DFT results

When ThMg<sub>2</sub>I<sub>6</sub> [P3m1, trigonal] is calculated with r2SCAN+rVV10, the energy to give off solid I is 1.82 eV per I atom and the mass that the first step gives off as I is 48.7 %. When Cs6PtSeI2 [P4mm] is calculated with r2SCAN+rVV10 (remark: the crystal is unstable), the energy to give off solid I is 3.21 eV per I atom. We ran optB86b-vdW on MgK<sub>2</sub>SbI [P6<sub>3</sub>/mmc, hexagonal] (remark: the crystal is unstable) and found that its energy to give off solid I is 2.69 eV per I atom. We ran r2SCAN+rVV10 on CuBiI<sub>4</sub> [Imma, orthorhombic] (remark: the crystal is unstable) and found that its energy to give off solid I is 0.04 eV per I atom. We ran r2SCAN+D4 on ZrIBr [Pmma, orthorhombic] (remark: the crystal is unstable) and found that its energy to give off solid I is 1.41 eV per I atom.